DFT results

We ran HSE06 on interstitial C near the a-Al2O3/a-InGaZn4O7 interface (5.7 Å into the amorphous InGaZn4O7 from interface 2, bonded to 3 O at charge +4, bonded to 1 In + 2 O at charge +2) (remark: one site in one model; shallow levels aren't counted; includes a wider rearrangement of the stack; its depth differs with its charge) and found that its stable charge across the gap of amorphous InGaZn4O7 is 4 e.